DFT results

Q: What does GGA-PBEsol give for the band of the O-H stretch of weakly hydrogen-bonded OH bonded to Si (the highest in wavenumber of 3 such; 2 modes per cell) at the reacting site after the step Hf-O-H* + ZrCl4 → Hf-O-ZrCl3* + HCl (earlier: HfCl4 binds at O-H and loses Cl as HCl, then H2O replaces the grafted group's Cl with OH, releasing HCl (three times)) on α-cristobalite SiO2(101) with 4.9 single silanols per nm² (1.6 nm² cell) (remark: not checked against measurements; the product may have lower forms)?
A: The IR intensity per cell with the field normal to the surface is 21 km/mol.

Q: What does GGA-PBEsol give for the band of the rock of CH3 bonded to Al (mixed with the Zn-O stretch of O bonded to Al and three Zn; Al-C stretch of CH3 bonded to Al; the 4th highest in wavenumber of 4 such; one mode per cell) at the reacting site before the step AlMe2* → AlMe* + Me* (earlier: AlMe3 monomer dissociates at its bond to Me) on pristine amorphous InGaZnO4 (1.2 nm² supercell) (remark: not checked against measurements; one small patch, and a learned potential made the glass)?
A: The IR intensity per cell with the field normal to the surface is 1.2 km/mol.

Task: estimate the rev-vdW-DF2 result for the band of the rock of CH3 bonded to Si (mixed with the antisymmetric Si-C stretch of CH3 bonded to Si; the lower in wavenumber of 2 such; 2 modes per cell) at the reacting site after the step O-H* + SiMe3(NMe2) → O-SiMe3* + HNMe2 on hydroxylated monoclinic HfO2(-111), with 2.3 terminal OH and 2.3 bridging OH per nm² (1.3 nm² cell) (remark: not checked against measurements; the product may have lower forms).
Answer: IR intensity per cell with the field normal to the surface 0.2 km/mol

Q: What does r2SCAN+rVV10 give for the band of the scissor of PH2 bonded to Si (one mode per cell) at the reacting site after the step PH3(g) → PH2* + H* (at two bonded surface atoms (bare Si and bare Si)) on otherwise H-passivated (110) surface of Si (1.3 nm² supercell) (remark: not checked against measurements; the product may have lower forms)?
A: The IR intensity per cell with the field normal to the surface is 0.7 km/mol.

Q: What does rev-vdW-DF2 give for the band of the wag of CH2 bonded to two C (one mode per cell) at the reacting site after the step N-H* + Si(nPr)(OMe)3 → N-Si(nPr)(OMe)2* + MeOH on β-Si3N4(0001) with 6.0 NH2 and 6.0 NH per nm² (1.5 nm² cell) (remark: not checked against measurements; the product may have lower forms)?
A: The IR intensity per cell with the field normal to the surface is 2.1 km/mol.

Task: estimate the rev-vdW-DF2 result for the band of the symmetric Si-C stretch of CH3 bonded to Si (one mode per cell) at the reacting site after the step N-H* + SiMe3(NMe2) → N-SiMe3* + HNMe2 on NH2/H-terminated GaN(10-10) (one NH2 on each surface Ga, one H on each surface N) (1.0 nm² supercell) (remark: not checked against measurements; the product may have lower forms).
Answer: IR intensity per cell with the field normal to the surface 0.0 km/mol